First-principles data

rev-vdW-DF2 gives the elementary step SiBr3* + * → SiBr2* + Br* on Mo5Si3(110) with Si termination (remark: further bonds break past the saddle) a Br-Si bond length in the transition state (breaking bond) of 3.06 angstrom, a magnitude of the imaginary frequency at the transition state in the rigid-slab approximation of 53 cm-1, a net Bader charge of the adsorbate at the transition state of -0.81 e and a zero-point energy contribution to the forward activation barrier of -0.01 eV.